With r2SCAN+rVV10, we obtain for a substitutional Sb impurity at the Te site (Sb_{Te}) (site 1 of 2) in In4Te2SeS in R3m, no. 160 (1 out of 8) a substitution energy E_sub of 1.48 eV.
Calculations on a substitutional Cd impurity at the Cu site (Cd_{Cu}) in HgCuF5 in C2/m, no. 12 (1 out of 4) with r2SCAN yield a lattice constant a of 7.788 angstrom, a unit-cell parameter b of 8.142 angstrom, a c-axis length of 3.889 angstrom, a ⟨d⟩ from the doped site to its 6 NNs of 2.154 angstrom and an atomic volume change ΔΩ/Ω_0 of 5.244 %.
With r2SCAN, we obtain for Zr5HfC3O2 in Cm, no. 8 a volume of 13.7 Å^3/atom.
With r2SCAN, we obtain for a substitutional Ta impurity at the Mn site (Ta_{Mn}) (site 1 of 2) in MnZnSiO5 in P-1, no. 2 (1 out of 4) (remark: not the ground state) a substitution energy E_sub of -4.03 eV.